Crystal, Space group, Case, Method, CBM depth below vacuum [eV]
Ga2AlSb3, P63mc, "(10-10) surface, 7.5 Å film", HSE, 3.84
(010) YCuO3 surface, "Pbcm, orthorhombic", slab thickness = 18.2 Å, GGA-PBEsol, 4.95